amorphous InGaZnO4 with 6.9 OH per nm², band of the O-H stretch of OH bonded to Ga (one mode per cell) at the reacting site before the step O-H* + WF6 → O-WF5* + HF, 1.2 nm² cell; GGA-PBEsol (remark: one small patch, and a learned potential made the glass); average length of the bonds undergoing the stretching vibration: 0.971 Å
monoclinic HfO2 (P21/c), Lu on Hf's site next to Nb on Hf's site, charge -1, spin 1/2, about C1 symmetry, nucleus: Lu with 7 O at 2.15 to 2.34 Å, part of the defect, 3.29 Å from the atom with the most spin; HSE; site spin magnetisation (Voronoi-cell integration): 0.000 electrons
CH$_2$CH$_2$I on Mo(110) with 2.9 preadsorbed (CH$_3$)$_3$CN per nm², slab cell with a surface area of 1.75 nm²; RPBE//rev-vdW-DF2 (remark: the same calculation in rev-vdW-DF2 missed its lab check on clean surfaces; an adsorbed state may be short-lived); E$_{form}$ (ref. CH$_4$(g), HI(g), H$_2$(g)): 2.51 eV
the aqueous cleavage of the Si-O bond of SiF3-OSn(OH)3 (a cluster model of a silicate of Sn) by HF, 3 further explicit waters, etchant at 1 mol/L, associative path; LC-ωPBE-D3(BJ)/SMD//B3LYP-D4 (remark: this method missed its lab check; includes the metal's uptake of water; the metal may hold too few waters; forms with a further bridge, which can be much lower, were left out); ΔG$_{RC}$ relative to isolated reactants (T = 25 °C): -40.8 kJ mol⁻¹; activation free energy ΔG‡ from the isolated reactants to TS1 at 25 °C (H transfer with formation of the Si-F bond): -20.8 kJ mol⁻¹; free energy of intermediate 1 (adduct) at 25 °C with respect to the separated reactants: -43.1 kJ mol⁻¹; free energy at 25 °C of the second activated complex (2 hydrogen transfers) relative to the sum of the individual reactant free energies: -24.7 kJ mol⁻¹; second-intermediate free energy referenced to the free reactants (adduct, 25 °C): -36.0 kJ mol⁻¹; free-energy change at 25 °C on going from the isolated reactants to the third transition state (formation of the Si-O bond): -25.4 kJ mol⁻¹
AlN, complex of carbon incorporated on the nitrogen sublattice and calcium incorporated on the aluminum sublattice, charge -1, spin 1/2, about C3v symmetry, nucleus: Al with 4 N at 1.90 to 1.93 Å, 2.67 Å from the atom with the most spin; DD-PBE0 on HSE06 geometries; ²⁷Al C$_Q$: 4.12 MHz; site spin magnetisation (Voronoi-cell integration): 0.012 electrons
HfZrO$_4$ (No. 7), complex of carbon incorporated on the oxygen sublattice and lanthanum incorporated on the zirconium sublattice, ordered phase of the alloy, minimum-energy defect configuration at each q; r²SCAN (remark: not checked against measurements); Ω$_{rel}$ for q = -1 with E$_F$ at the valence-band maximum: 16.4 Å^3; relaxation volume ΔV$_{rel}$ of the -1 charge state, Fermi energy at the conduction band edge: 14.3 Å^3; biaxial strain coefficient of the formation energy ((001) plane, tensile strain positive) in charge state -1, Fermi energy at the valence-band maximum: -197 meV/%; strain derivative of the defect formation energy under uniaxial tension along [100], charge state -1, Fermi level at the VBM: -86 meV/%
zinc blende ZnO with Ge on 4.17% of the cation sites and compensating vacancies on 4.17% of the cation sites, stress-free, one quasi-random Zn44Ge2O48 cell; r²SCAN (remark: not checked against measurements); unit-cell dimension a: 4.552 Å
cubic In$_2$O$_3$, complex of gallium incorporated on the indium sublattice and nitrogen incorporated on the oxygen sublattice, charge +3, spin 1, on the In site with 6 O at a mean 2.19 Å, about C1 symmetry, nucleus: In with 5 O at 2.08 to 2.17 Å, 2.9 Å from the atom with the most spin; PBEsol on HSE06 geometries (remark: the ground state is unsure; the isotropic part lacks core polarization); isotropic part of the ¹¹⁵In hyperfine interaction: -9.14 MHz; ¹¹⁵In anisotropic HF coupling A$_{aniso}$ (A∥ = A$_{iso}$ + 2A_aniso): 2.81 MHz
Ti2AlN (P63/mmc), Au migration by the interstitial mechanism; r²SCAN; Bader charge on Au in the most stable configuration: -3.15 e; magnetic moment of the gold atom in the minimum-energy configuration: 0 μ_B; relaxation volume in the lowest-energy state: 17.0 Å^3; shortest Au–Al interatomic distance in the most stable configuration: 2.30 Å; shortest Au–Ti interatomic distance in the most stable configuration: 2.82 Å
the reaction CoCl2* → CoCl* + Cl* on Si-terminated CoSi2(111) precovered with 9.0 Cl per nm², 1.12 nm² cell; optB88-vdW//rev-vdW-DF2 (remark: this method puts whole depositions too far uphill; the surface itself rearranges; the layer rearranges into a higher form than its reference, and a lower one may exist; an adsorbed state may be short-lived; may include a further rebuilding of the surface); surface reaction energy ΔE, each adsorbate in its own cell: -0.02 eV
the aqueous cleavage of the Si-C bond of Si(OH)3-C2H5 (a cluster model of a low-k film, as made or after a plasma) by acid hydrolysis with H3O⁺, 3 further explicit waters, etchant at 1 mol/L, dissociative path; DLPNO-CCSD(T)/CBS//B3LYP-D4 plus ωB97M-V/SMD solvation (remark: this method missed its lab check; probably too high, as the hydronium must stay beside the bond); ΔG$_{RC}$ relative to isolated reactants (T = 25 °C): 31.0 kJ mol⁻¹; Gibbs energy of the first transition state relative to the separated reactants (Si-C breaks and H transfer, 25 °C): 179.3 kJ/mol; free-energy change at 25 °C from the separated reactants to the intermediate with the bond broken and the site left vacant: 134.2 kJ mol⁻¹; ΔG of the product complex vs. separated reactants (25 °C): -58.7 kJ mol⁻¹
a-InGaZnO (In:Ga:Zn = 3:1:2), O atom (of those within 4 Å) whose 1s level changes most at an O vacancy (charge 0); r²SCAN with half a core hole (remark: such values missed their lab check; a learned potential made the glass; some sites may ionize in a larger cell; some sites include a lasting rearrangement of the glass); photon energy at which the O K-edge absorption cross-section rises to 0.25 Mb (mean of 24 sites, 1 eV broadening, calibrated on the experimental ZnO peak): 531.38 eV; onset energy E$_{onset}$ of the O K absorption edge at 0.25 Mb (smallest of 24 site values, 1 eV broadening, calibrated against the measured ZnO peak): 530.35 eV; O K-edge onset (σ = 0.25 Mb, 1 eV broadening, calibrated to expt. ZnO peak, max. of 24 sites): 532.45 eV; standard deviation (1σ) of the O K-edge absorption onset over 24 sites: 0.57 eV; ⟨E$_{onset}$⟩ of O K-edge XAS over the 5 sites bound to 3 In and 1 Zn (σ = 0.25 Mb, 1 eV smearing, energy scale set by the measured ZnO peak): 530.91 eV; ⟨E$_{onset}$⟩ of the O K edge (mean of 5 sites coordinated to 1 In + 1 Ga + 2 Zn, σ$_{abs}$ = 0.25 Mb, broadening 1 eV, aligned to exp. ZnO peak): 531.53 eV
fully CH$_3$-passivated Si(111) (one group on each first-layer atom), band of the umbrella of CH3 bonded to Si (9 modes per cell), 1.2 nm² per periodic cell; r²SCAN+rVV10 (remark: not checked against measurements); absolute IR intensity A per cell (E-field perpendicular to the surface): 48 km/mol
amorphous In-Ga-Zn oxide (In:Ga:Zn = 1:3:6), O atom (bonded to 1 In, 1 Ga and 2 Zn; 2.89 Å from the defect) at interstitial H (charge -1; as a hydroxyl; nearest metals Zn at 2.3 Å, Zn at 2.3 Å, Zn at 2.6 Å, Zn at 2.7 Å and In at 2.8 Å); r²SCAN (remark: such values missed their lab check; a learned potential made the glass; metals trap two of the electrons, and in HSE06 such forms are almost never as stable as charge +1); ¹⁷O NMR quadrupolar coupling parameter C_Q: 4.07 MHz; asymmetry parameter η of the electric field gradient tensor: 0.53
clean GaP(110) slab, etch step (*P)2(*PBr)GaBr → the surface without it + GaBr(g) (GaBr leaving; once the site has reacted with 1 Br2), 1.25 nm² slab cell; r²SCAN+rVV10 (remark: not checked against measurements); energy of reaction with the products at infinite separation: 3.17 eV; product desorption energy: 1.34 eV
gaseous Zr(C6H6NO)2(OtBu)2 (C6H6NO has SMILES [O-]Cc1ccccn1), from the crystal with space group P21/c, 8 formula units per primitive cell, hypothetical packing copied from the Ti analogue; rev-vdW-DF2; total dipole moment μ$_{tot}$: 6.76 D; average zirconium–oxygen bond length: 2.010 Å; average zirconium–nitrogen bond length: 2.426 Å
aqueous cleavage of the Si-P bond in Si(OH)$_3$-PH$_2$ (cluster model of phosphorus-doped silicon) by HF$_2$⁻, 3 extra explicit H2O, [etchant] = 1 M, associative alternative to the lowest pathway found; ωB97M-V/SMD//B3LYP-D4 (remark: this method missed its lab check); Gibbs free energy barrier at 25 °C (largest rise from the reactants or any preceding minimum): 48.4 kJ mol⁻¹
additional platinum atom in the amorphous HfO$_2$ matrix, charge: 0, configurational average over supercells; PBEsol on r²SCAN geometries (remark: not checked against measurements; a learned potential made the glass; a lower path may be missing); effective migration barrier over 10 Å, measured from the lowest site: 2.79 eV
α-Al2O3 (R-3c), Y on Al's site next to a vacancy of O, net spin 1 μB at charge +1 and 0 μB at charge 0; HSE (remark: such energies were too low in their lab check); vertical transition energy for radiative electron capture, initial charge state +1: 2.39 eV; vertical photoionisation energy for electron release from charge state 0: 5.27 eV; E$_{em}$ for hole capture at q = 0 (vertical, if radiative): 2.84 eV; vertical hole photoionization energy of the defect in charge state +1: 5.73 eV
Ge, chromium in an interstitial position, defect conc. 1E20/cm3, q = +1, 5 unpaired e⁻, excl. free-carrier scattering; PBEsol (partly with r²SCAN force constants) + T-matrix and Boltzmann transport (remark: the same calculation in r2SCAN missed its lab check on dopants that give free carriers; leaves out scattering by the defect's spin or reorientation; the host's gap nearly or wholly closes in this functional; rough, as an atom is too loosely held to be harmonic; sensitive to a small gap between the defect's levels); average rate of phonon scattering by defects at 0.5 THz: 0.15 ns⁻¹; average rate of phonon scattering by defects at 1 THz: 15 ns⁻¹; average rate of phonon scattering by defects at 1.5 THz: 39 ns⁻¹; average rate of phonon scattering by defects at 2 THz: 67 ns⁻¹; average rate of phonon scattering by defects at 3 THz: 58 ns⁻¹; average rate of phonon scattering by defects at 4 THz: 35 ns⁻¹
a shorted capacitor of polar (Pca21) Hf0.5Zr0.5O2 (111) between Ir(111) electrodes, 6 cation planes thick, ordered alloy, fcc Ir strained to fit the film, abrupt single-domain model, polarization counted from cubic fluorite, polarized from bottom to top, with one O vacancy just above cation plane 1 from the bottom (by its place in the cubic fluorite), on a site that is fourfold in the bulk, one per 45 Å², neutral cell; r²SCAN+rVV10 (remark: not checked against measurements); defect-to-bottom-electrode electron transfer (Bader, electrode atoms only): 0.81; ΔN$_e$ (Bader, defect to top electrode's own atoms): 0.03
all-amorphous HfO$_2$-on-In$_2$O$_3$ stack, In atom (bonded to 4 O at 2.02 to 2.08 Å; 2.1 Å from the defect's centre; 3.7 Å into the amorphous In2O3 from the interface) at an O vacancy with added 2 H (charge +4; 5.2 Å into the amorphous In2O3 from the interface) in a stack; r²SCAN ΔSCF on HSE06 geometries (remark: atoms' shifts narrowly missed their lab check; one small model of the interface; includes a wider rearrangement of the stack; an unsure alignment; the passivant doesn't stay bonded at the defect); E$_B$(In 3d, with defect) − E$_B$(In 3d, same atom without defect): 0.32 eV
a-InGaZnO (In:Ga:Zn = 2:1:1), O atom (bonded to 4 In; 3.55 Å from the defect) at an O vacancy with one H 2.3 Å away (charge -1; as H on metal; the missing O was bonded to 1 In and 2 Ga; the metals nearest to the vacant site are Ga at 1.7 Å, In at 1.7 Å, Ga at 2.2 Å, Zn at 3.2 Å and In at 3.2 Å); LAK on r²SCAN geometries (remark: such values missed their lab check; a learned potential made the glass; it may ionize in a larger cell; metals trap two of the electrons, and in HSE06 such forms are almost never as stable as charge +1); ¹⁷O NMR quadrupolar coupling parameter C_Q: -2.36 MHz
a-InGaZnO (In:Ga:Zn = 5:1:6), O atom (bonded to 1 Ga and 2 Zn at 1.82 to 1.98 Å), undefected host, quenched structure no. 6; LAK on r²SCAN geometries (remark: such values missed their lab check; a learned potential made the glass); ¹⁷O NMR quadrupolar coupling parameter C_Q: 3.73 MHz